Calculated properties

* ScNiC₂ [P4/nmm], (100) face, slab thickness = 5.0 Å: PBEsol DOS within ~0.2 eV of E_F 0.503 states/eV per atom
* Ru₃B [Cmcm], (110) face, slab thickness = 10.6 Å: HSE06 DOS within ~0.2 eV of E_F 0.602 states/eV per atom
* Ga2NAs [R3m]: r2SCAN (remark: doubtful) DOS within ~0.4 eV of E_F 0.095 states/eV per atom
* CdAl₄As₄S [R3m], Zn substitutional on Al (site 3 of 4), site fraction 1/16: r2SCAN lattice parameter along the a axis 4.019 Å, c-axis lattice parameter 49.89 Å, mean dopant–neighbour distance over the 4 closest atoms 2.470 Å, ΔV/V (per-atom volumes) -0.047 %
* Pb3CdSSe3 [Cm], (010) surface, 4.2 Å film: r2SCAN surface energy per unit area 0.20 J/m2
* Hf₂TaSSe₅, freestanding sheet: r2SCAN (remark: doubtful) DOS within ~0.4 eV of E_F 0.373 states/eV per atom
* TaNb₄Se₂S₂ [C2/m]: PET-OMat-S (machine-learned potential) K_0 124 GPa
* Cd2SSe [I41/amd], (110) surface, 5.9 Å film: LDA (remark: doubtful: it includes the strain energy of another functional's geometry) surface energy per unit area 0.86 J/m2
* MgNiO₃ [Pnma], (100) face, slab thickness = 7.7 Å: r2SCAN mean nearest-neighbor separation 1.847 Å, vertical distance between the film's topmost and bottommost nuclei 6.805 Å, shortest interatomic distance 1.745 Å
* La₂Ni₂O₅ [C2/c]: r²SCAN+rVV10 maximum site-projected spin moment 1.591 Bohr magnetons
* La6GaSb2 [P-62m]: HSE06 calculated electronic band gap 0.00 eV
* Hf₂NbVN₄ [Cm]: HSE06 (remark: doubtful: it includes the strain energy of another functional's geometry) E_f -1.46 eV/atom
* Hg₄ZnS₅ [I4̄m2], (100) face, slab thickness = 8.1 Å: HSE06 calculated E_g (direct) 1.752 eV
* Y2Pt4NiGa3 [C222], Si substituting for Ga (8-fold site), 1 in 9: HISS DOS within ~0.4 eV of E_F 0.369 states/eV per atom
* Pd₆CuGa [P4/mmm], neutral Ga-on-Cu antisite defect, 32-atom host supercell: r²SCAN+rVV10 DOS within ~0.4 eV of E_F 0.824 states/eV per atom
* Ti₅Se₄ [I4/m], Nb substitutional on Ti (7-fold site), site fraction 1/15: HSEsol DOS within ~0.4 eV of E_F 0.512 states/eV per atom